Simulation summary

amorphous InGaZnO4 of low density (5.53 g/cm³), Zn atom (bonded to 4 O; 3.24 Å from the defect) at an O vacancy holding one H (charge -1; as H on metal; the missing O was bonded to 3 In and 1 Ga; nearest metals Zn at 1.4 Å, In at 1.8 Å, In at 2.3 Å, Ga at 3.0 Å and Ga at 3.5 Å) / r2SCAN (remark: not checked against measurements; a learned potential made the glass; metals trap two of the electrons, and in HSE06 such forms are almost never as stable as charge +1; includes a lasting rearrangement of the glass; without the cell's charged background, about 0.2 eV higher per unit of positive charge; with the core hole its sign may differ) / Zn 1s binding energy shift in the initial-state approximation, relative to the Zn mean in the pristine film -0.26 eV / initial-state zinc 1s core-electron binding energy minus that of the same atom without the defect -0.21 eV